| crystal | symmetry | theory | volume-specific absorption cross-section σ_abs/V of a small sphere in H₂O (400–700 nm) [μm²/μm³] | volume-specific absorption cross-section σ_abs/V of a small sphere in H₂O (700–1350 nm) [μm²/μm³] |
|---|---|---|---|---|
| tetragonal InCu3Pd4 | P4/mmm, No. 123 | r2SCAN | 21 | 5.0 |
| tetragonal Ga4AgMg5 | P4/mmm, No. 123 | r2SCAN | 11 | 0.74 |
| tetragonal ZnIr2Ti3 | P4/mmm, No. 123 | r2SCAN | 13 | 5.5 |
| orthorhombic CuNi4 | Immm, No. 71 | r2SCAN | 16 | 3.4 |